Simulation summary

Calculations on Ca3Ni2P3 (Cmcm) with DFT-r2SCAN yield a real dielectric function ε_1(633 nm) of 7.2 and an imaginary relative permittivity (2nk) at 633 nm of 12.
Calculations on RbTlFe2I8 (C2/m) with r2SCAN+U+rVV10 yield a nearest-neighbour bond length d(Fe–I) of 2.54 Å, a nearest-neighbour bond length d(Tl–I) of 3.50 Å and a nearest-neighbour bond length d(Rb–I) of 3.63 Å.